Crystal	System	Method	Remark	Result
P substituting for one Ni atom at a depth of 5.0 Å in Ni/Si-terminated NiSi(010)	axes b < a < c	RPBE on rescaled rev-vdW-DF2 geometries	the same calculation in rev-vdW-DF2 missed its lab check on pure metals	substitution energy (P taken from gaseous PH3 minus 3/2 H2, Ni returned to ferromagnetic solid Ni) 2.99 eV
I substituting for one Al atom at a depth of 2.9 Å in Al-terminated NiAl(100)	-	rev-vdW-DF2	this method missed its lab check on pure metals; the clean slab may be magnetic	substitution energy (I taken from gaseous HI minus ½ H2, Al returned to solid Al) 4.19 eV
Ru in place of one Mo atom 5.0 Å below the Si-terminated tetragonal MoSi2(112) surface	-	RPBE on rescaled rev-vdW-DF2 geometries	the same calculation in rev-vdW-DF2 missed its lab check on pure metals	substitution energy (Ru taken from solid Ru, Mo returned to solid Mo) 0.04 eV
substitutional Br atom in the topmost atomic layer of the stepped Mo(321) surface	Br relaxes off the site	RPBE on rescaled rev-vdW-DF2 geometries	the same calculation in rev-vdW-DF2 missed its lab check on pure metals	substitution energy (Br taken from gaseous HBr minus ½ H2, Mo returned to solid Mo) -1.78 eV; segregation energy (from the like site 4.0 Å deep, negative if this site is favored) -6.02 eV
PtSi(011) slab with one N atom substituted at the Pt site 1.0 Å below its Si-terminated surface	axes b < a < c, N relaxes off the site	RPBE on rescaled rev-vdW-DF2 geometries	the same calculation in rev-vdW-DF2 missed its lab check on pure metals	substitution energy (N taken from gaseous NH3 minus 3/2 H2, Pt returned to solid Pt) 2.41 eV; segregation energy (from the like site 4.0 Å deep, negative if this site is favored) -0.12 eV
Ga substituting for one Al atom in the outermost atomic layer of Al-terminated RuAl(100)	-	r2SCAN+rVV10 on rescaled rev-vdW-DF2 geometries	the same calculation in rev-vdW-DF2 missed its lab check on pure metals	substitution energy (Ga taken from gaseous GaH3 minus 3/2 H2, Al returned to solid Al) -1.15 eV; segregation energy (from the like site 5.8 Å deep, negative if this site is favored) -0.32 eV
Cl in place of one Co atom 1.9 Å below the Co/Si-terminated CoSi2(110) surface	-	BEEF-vdW on rescaled rev-vdW-DF2 geometries	the same calculation in rev-vdW-DF2 missed its lab check on pure metals; metastable, as the impurity lies over 1 eV lower away from the site	substitution energy (Cl taken from gaseous HCl minus ½ H2, Co returned to ferromagnetic solid Co) 3.87 eV; segregation energy (from the like site 3.8 Å deep, negative if this site is favored) -0.18 eV
N substituting for one Si atom at a depth of 5.6 Å in Si-terminated ZrSi2(021)	axes c < a < b	RPBE on rescaled rev-vdW-DF2 geometries	the same calculation in rev-vdW-DF2 missed its lab check on pure metals	substitution energy (N taken from gaseous NH3 minus 3/2 H2, Si returned to solid Si) 2.72 eV
substitutional As on the Si site 2.8 Å below the Si/Ti-terminated C54-TiSi2(131) surface	axes a < b < c	BEEF-vdW on rescaled rev-vdW-DF2 geometries	the same calculation in rev-vdW-DF2 missed its lab check on pure metals	substitution energy (As taken from gaseous AsH3 minus 3/2 H2, Si returned to solid Si) -0.56 eV; segregation energy (from the like site 4.6 Å deep, negative if this site is favored) 0.07 eV
Li substituted at the Ta position in non-crystalline Ta50Si20N30	mean over sites	RPBE on r2SCAN geometries	not checked against measurements; a learned potential made the glass	substitution energy (against bulk Li and bulk Ta) 0.44 eV
Rh(110) with one Rh atom 4.0 Å below the surface replaced by As	-	rev-vdW-DF2	this method missed its lab check on pure metals	substitution energy (As taken from gaseous AsH3 minus 3/2 H2, Rh returned to solid Rh) -0.98 eV; segregation energy (from the like site 5.2 Å deep, negative if this site is favored) -0.03 eV
Mo substituted at the Ti position in non-crystalline Ti42C17N41	mean over sites	PBEsol on r2SCAN geometries	not checked against measurements; a learned potential made the glass	substitution energy (against bulk Mo and bulk Ti) 2.08 eV